{"compound": "BaMg5Au2", "space_group": "Immm", "method": "MVS", "density of states within about 0.2 eV of the Fermi energy [states/eV per atom]": 0.559}